DFT results

[PET-OMAD-S (machine-learned potential)] MgZnCdSe2Te (Cm): heat of formation = -0.66 eV/atom
[PBEsol] tetragonal Cu6Zn2N (P4/mmm): electronic density of states near the Fermi level (within about 0.2 eV) = 0.266 states/eV per atom, polycrystalline shear modulus in the Voigt-Reuss-Hill approximation = 51.04 GPa, modulus of elasticity (Hill average) = 136.7 GPa, second-order elastic constant C11 = 261.8 GPa, second-order elastic constant C12 = 102.6 GPa, second-order elastic constant C13 = 105.5 GPa
[SevenNet-0 (machine-learned potential)] orthorhombic Mg2CdPt3Zn2 (Immm): bulk modulus = 114 GPa
[r²SCAN+D3(BJ)] MgV2I6 (C2/m): largest single-site spin moment (m_max) = 2.804 Bohr magnetons
[PBEsol] orthorhombic ordered Hf0.75Ti0.25C (Cmmm): bulk resistivity at room temperature = 15.0 μΩ-cm
[PET-OMat-S+D3(BJ) (machine-learned potential)] AlB4N5 (Imm2): bulk modulus = 320 GPa
[PBEsol] trigonal NaLiMgTe2 (P3m1): Debye temperature (elastic) = 205.1 K
[r²SCAN+D4] tetragonal KRbLi2Te2 (P4mm): calculated energy gap = 2.98 eV
[optB88-vdW] trigonal Hf2Ta2CN3 (P3m1), same cell size and shape as Hf2Zr2CN3: electronic density of states near the Fermi level (within about 0.2 eV) = 0.392 states/eV per atom
[r²SCAN+rVV10] Cs2PbF6 (P-3m1), at 4.5 GPa: average volume per atom = 17.1 Å^3/atom
[PBEsol] rhombohedral CaCd2Zn2Se5 (R3m): average volume per atom = 26.8 Å^3/atom
[HSE06] V2GaC (R3m): electronic density of states near the Fermi level (within about 0.2 eV) = 0.398 states/eV per atom, mean Fermi speed = 4.307 10⁵ m/s